With r2SCAN meta-GGA, we obtain for caesium tungstate in R3m, #160 (remark: without LO-TO splitting) a highest zone-center phonon frequency of 940 cm⁻¹.
With r²SCAN+D4, we obtain for hafnium nitride iodide in Pmmn, #59 (remark: without LO-TO splitting) a highest zone-center phonon frequency of 669 cm⁻¹.